[DFT-r2SCAN] interstitial O2 in amorphous InGaZnO_x (In:Ga:Zn = 4:2:3), site bordering a void, geometry at charge 0: spin-triplet O2, both O atoms without metal bonds (remark: a learned potential made the glass; not checked against measurements, and a related check on crystals missed; one site in one model): transition level ε(2-/0) measured down from the CBM = 0.54 eV, transition level ε(-/0) measured down from the CBM = 0.77 eV, transition level ε(2-/-) measured down from the CBM = 0.31 eV
[DD-PBE0] N on O's site in amorphous Ga-Zn oxide (Ga:Zn = 1:5), at an O site originally bonded to Ga at 1.81 Å, Zn at 1.86 Å, Zn at 1.92 Å (remark: a learned potential made the glass; not checked against measurements, and a related check on crystals missed; a single hole may be bound too weakly; one site in one model): transition level ε(-/0) measured down from the CBM = 0.97 eV, transition level ε(-/0) measured from the VBM = 2.63 eV
[HISS] O interstitial in amorphous In-Ga-O (In:Ga = 1:1), site with a peroxide configuration at q = 0, O–Ga = 1.90 Å and O–In = 2.18, 2.53 Å on one O, O–In = 2.13, 2.43 Å on the other (remark: a learned potential made the glass; not checked against measurements, and a related check on crystals missed; one site in one model): transition level ε(2-/0) measured down from the CBM = 1.31 eV, transition level ε(2-/0) measured from the VBM = 2.26 eV
[DD-PBE0] peroxo species hosting self-trapped holes (charge state +2) in amorphous In-Ga-Zn-O (cation composition 4:1:1), averaged over sites at the valence band maximum (remark: a learned potential made the glass; not checked against measurements, and a related check on crystals missed): transition level ε(0/2+) measured down from the CBM = 1.58 eV, transition level ε(0/2+) measured from the VBM = 1.38 eV